1. Pd1 S1 Se1 [P21/c], neutral Pd antisite on the Se site, 24-atom supercell, elemental reference states: rev-vdW-DF2 formation energy 1.10 eV
2. yttrium monochloride [R-3m], nanosheet, 2-layer slab: PBE+D3(BJ) mean distance to the nearest neighbour 2.763 Å, height between the outermost atoms 15.72 Å, mean spacing of the layers 9.355 Å
3. ordered Zn0.75Cd0.25O [P-43m]: revPBE volume 13.7 Å³/atom
4. La1 Pd2 Pt3 [Cmmm]: r2SCAN+SOC (remark: doubtful: it includes the strain energy of another functional's geometry) energy of mixing from LaPd5 and LaPt5 in the P6/mmm structure 12.21 meV/atom
5. Ag6 Nb1 O8 V1 [C2]: PET-OMat-S (machine-learned potential) shear modulus (Hill average) 11.92 GPa, Young's modulus (Hill average) 33.18 GPa, highest zone-centre vibration of the computed cell 757.5 cm⁻¹, energy of mixing from Ag3VO4 and Ag3NbO4 in the C2/c structure 0.165 meV/atom, Poisson's ratio (Hill average) 0.392, longitudinal speed of sound in a polycrystal 3.339 km/s
6. alumina [R3m], N substitutional on O (site 2 of 3), biaxial ε_∥ = -2% on (0001), 8.33% N: GGA-PBE (remark: doubtful) calculated widest gap near the Fermi level 2.959 eV, calculated gap between filled and empty levels 0.547 eV [measured: undoped Al2O3 (α, R-3c): band gap = 8.8 eV (300 K)]
7. C5 Si3 V2 [P3m1], Ga substitutional on Si (site 2 of 3), 1 out of 12: GGA-PBE density of states within about 0.4 eV of the Fermi level 0.389 states/eV per atom
8. thortveitite-type magnesium pyroarsenate [C2/m], (110)-oriented surface, 10.2 Å slab: r²SCAN (remark: doubtful: the cells may differ in a second way, such as a distortion that only some of them made, so their differences needn't come from the stated change) ionization potential 8.06 eV
9. In2 Li3 Mg2 Ni1 [P-4m2]: SevenNet-l3i5 (machine-learned potential) formation energy -0.24 eV/atom
10. AlGaP2 [P-4m2]: revPBE energy of mixing from AlP and GaP in the F-43m structure 2.126 meV/atom
11. SrHgPBr [Pmm2], Si substituting for P, 1 in 8: GGA-PBE (remark: doubtful: the moment doesn't fit the electron count, so bands are partly filled on this k-mesh) calculated widest gap near the Fermi level 0.480 eV, calculated gap between filled and empty levels 0.000 eV
12. As1 Be1 Li1 [P4/nmm], neutral Li vacancy, 48-atom supercell, elemental reference states: optB88-vdW (remark: doubtful: it includes the strain energy of another functional's geometry) formation energy 1.47 eV
13. Al2 C3 N3 Ti8 [P3m1]: GFN1-xTB (tight binding) (remark: doubtful: the cell isn't fully relaxed) volume 10.7 Å³/atom
14. ScAl2P3 [P-6m2], (11-20) surface, 3.6 Å film: PET-OMAD-S (machine-learned potential) surface energy 0.75 J/m2
15. Nb2AsP [Imm2], Si substituting for As, 1 in 9: r²SCAN density of states within about 0.4 eV of the Fermi level 0.344 states/eV per atom
16. Ge2SiN4 [I-42d], S substituting for N, 1 in 16: GGA-PBE lattice constant a 6.950 Å, lattice constant c 6.686 Å, mean distance from the doped site to its 3 nearest neighbours 2.253 Å, change in volume per atom 5.264 %
17. orthorhombic Ca3NAs, (001)-oriented surface, 10.0 Å slab: GGA-PBE (remark: doubtful: it includes the strain energy of another functional's geometry) surface energy 0.91 J/m2
18. Ca1 Ge1, (001)-cut slab, ca. 8 Å thick, outermost calcium exchanged for scandium: PBEsol+U (remark: doubtful) density of states within about 0.2 eV of the Fermi level 0.427 states/eV per atom
19. TaNbC [P3m1], neutral C vacancy, 27-atom cell: GGA-PBEsol mean outward shift of the defect site's first shell of neighbours 0.045 Å, largest shift of a host atom 0.048 Å
20. Ge1 Pd1 Pt1 Si1 [P21/m], Ga substitutional on Ge, 1 out of 8: GGA-PBEsol substitution energy -0.54 eV
21. C5 Ta2 Zr3 [R-3m], N substitutional on C (site 3 of 3), dopant: N, 5%: GGA-PBE density of states within about 0.4 eV of the Fermi level 0.273 states/eV per atom
22. Ag1 Co1 [R-3m], (11-20)-oriented surface, 8.1 Å slab: GGA-PBE magnetic moment 0.86 μB/atom
23. C2 Li4 N3 P1 [Amm2]: HSE06@PBE calculated band gap 2.96 eV
24. Mo4 S4 Se1 Te3 [P3m1], Br substitutional on Te (site 3 of 3), 1 out of 9: LDA (remark: doubtful) net spin moment of the cell 0.355 μB, largest spin moment on one atom 0.083 μB